crystal; symmetry; case; theory; remark; minimum principal value of the onsite force-constant tensor Φ_ii of the indium atom [eV/Å²]; intermediate principal on-site spring constant k_mid of indium [eV/Å²]; largest eigenvalue of the on-site force-constant matrix of In [eV/Å²]
3C-SiC; F-43m; In on C's site, charge +1, 2 unpaired electrons; r2SCAN meta-GGA; rough, as its electronic state depends on the k-points; 15.7; 15.7; 24.4